Calculated properties

In2Ga3As5 in R3m was studied in r2SCAN+D3(BJ) (remark: doubtful: it includes the strain energy of another functional's geometry), where its formation energy per atom equals -0.4 eV per atom.

Within DFT-PBEsol, Fe<sub>2</sub>PtNi<sub>9</sub> in Cmmm is found to have a theoretical energy gap of 0.0 eV.